DFT results

Calculations on LiLuNiGe in F-43m with EV93 yield a CBM effective mass of 0.54 mₑ. With PBEsol+U+SOC, we obtain for MnSnCl6 in P312 (at the lattice parameters of MgSnCl6) a maximum atom-resolved spin moment of 4.581 Bohr magnetons and a largest single-atom μ_orb (magnitude) of 0.001 Bohr magnetons. With PET-MAD-S 1.6 (machine-learned potential), we obtain for Ge4Se3Te in R3m a min. optical phonon freq. at Γ (imag. as negative) of 46.21 cm-1. Calculations on Hg3MgTe4 in R3m with PBEsol yield a Hill shear modulus of 13.07 GPa, a Young's modulus E in the Hill approximation of 35.38 GPa, a single-crystal elastic constant C11 of 62.85 GPa, a single-crystal elastic constant C12 of 32.45 GPa, a single-crystal elastic constant C13 of 26.95 GPa and a single-crystal elastic constant C33 of 63.54 GPa. Calculations on C10H2F4O2S in P-1 with rVV10 yield a CBM effective mass of 1.03 mₑ. Calculations on C52H46O4 in P-1 with HSE06+D3 yield a theoretical energy band gap of 2.7 eV. Calculations on Sc2S2Se in R3m with r2SCAN+D3(BJ) yield an incompressibility of 41 GPa. With MACE-MPA-0 (machine-learned potential), we obtain for Pt4NiHg in P4/mmm a min. optical phonon freq. at Γ (imag. as negative) of 47.46 cm-1. With r2SCAN+rVV10, we obtain for Ge3SiC4 in P-6m2 (under uniaxial strain of -1% in the [11-20] direction) an orientationally averaged effective hole mass (harmonic average) of 0.668 mₑ, a strain energy Es of 2.149 meV atom⁻¹ and a longitudinal stress in uniaxial tension (+) or compression (−) of -4.478 GPa. Calculations on Cu2VGaO4 in P-6m2 (at the lattice parameters of Cu2AlGaO4) with r²SCAN yield a net spin moment of 0.2 Bohr magnetons per atom. Calculations on ZrTiSe4 in P2/m (under biaxial strain of -1% in the (001) plane) with r2SCAN+rVV10 yield a mean density of states in a window of roughly ±0.2 eV centred on EF of 0.098 states/eV per atom. With HSE06, we obtain for Li2ZnSiS2Te2 in C2 a theoretical minimum direct energy gap of 2.708 eV and an optical transition energy (median) of 6.376 eV.